Simulation summary

| Compound | Symmetry | Case | Method | Remark | Surface energy per unit area [J m⁻²] | expt. |
|---|---|---|---|---|---|---|
| (0001)-oriented dhcp Pd surface | P6₃/mmc, no. 194 | 11.3 Å thin film | r²SCAN+rVV10 | doubtful: it includes the strain energy of another functional's geometry | 1.79 | Pd (fcc, Fm-3m): mean surface energy 2.1 J/m² |
| (0001)-oriented α-quartz SiO₂ surface | P3₂21, no. 154 | 7.3 Å thin film | WC | doubtful: it includes the strain energy of another functional's geometry | 2.33 | SiO2 (quartz, P3121): mean surface energy 0.78 J/m² (powder) |
| (110)-oriented PtNiSi surface | F4̄3m, no. 216 | 9.7 Å thin film | PBEsol | - | 1.73 | - |
| (001)-oriented rocksalt BaS surface | - | 19.3 Å thin film | PBE | - | 0.31 | - |
| (001)-oriented NaCl-type CaSe surface | - | 5.9 Å thin film | r²SCAN | doubtful: it includes the strain energy of another functional's geometry | 0.42 | - |
| (101)-oriented CuO surface | P4₂/mmc, no. 131 | 7.7 Å thin film | RPBE | doubtful: it includes the strain energy of another functional's geometry | 0.40 | - |
| Al2NP | P3m1 | (11-20) surface, 7.0 Å film | PBE | - | 0.35 | - |
| (112̄0)-oriented SrCdSnH₂ surface | P3m1, no. 156 | 7.1 Å thin film | PBEsol | - | 0.61 | - |
| (112̄0)-oriented TiMoN₂ surface | P6̄m2, no. 187 | 3.5 Å thin film | RPBE | - | 1.27 | - |
| (112̄0)-oriented Tl₃Cl₂I surface | P6̄m2, no. 187 | 9.2 Å thin film | PBEsol | doubtful: it includes the strain energy of another functional's geometry | 0.11 | - |
| InAlSb2 | R3m | (11-20) surface, 11.4 Å film | LDA | doubtful: it includes the strain energy of another functional's geometry | 0.58 | - |
| (100)-oriented MgTa₂O₆ surface | P4₂/mnm, no. 136 | 9.5 Å thin film | revTPSS | doubtful: it includes the strain energy of another functional's geometry | 1.14 | - |